First-principles data

We ran r2SCAN+rVV10 on P21/c HfO$_{2}$ co-doped with 12.5% V on the cation sublattice and 6.25% N on the anion sublattice (stress-free, one quasi-random Hf28V4O60N4 cell) and found that its ECN of V is 3.5, its mean bond distance of V to its bonded neighbours is 1.800 Å, its ECN of Hf is 6.6, its mean bond distance of Hf to its bonded neighbours is 2.121 Å, its ECN of O is 3.3 and its mean bond distance of O to its bonded neighbours is 2.103 Å.

We ran r2SCAN+rVV10 on the polar o-phase of HfO$_{2}$ (space group Pca2_1) doped with V at 12.5% of cation sites and charge-balanced by vacancies on 3.12% of cation sites (stress-free, one quasi-random Hf27V4O64 cell) and found that its ECN of V is 4.2, its mean bond distance of V to its bonded neighbours is 1.794 Å, its ECN of Hf is 6.4, its mean bond distance of Hf to its bonded neighbours is 2.114 Å, its ECN of O is 2.9 and its mean bond distance of O to its bonded neighbours is 2.050 Å.